Calculated properties

baddeleyite-type hafnium(IV) oxide, magnesium–niobium complex ($\mathrm{Mg_{Hf}}$–$\mathrm{Nb_{Hf}}$), defect charge 0, electron spin 1/2, point symmetry ~C1 / HSE (remark: this charge is never the stable one) / spin population summed over all Hf atoms: -0.03 electrons / spin population summed over all Mg atoms: 0.00 electrons / spin population summed over all Nb atoms: 0.00 electrons / spin population summed over all O atoms: 1.03 electrons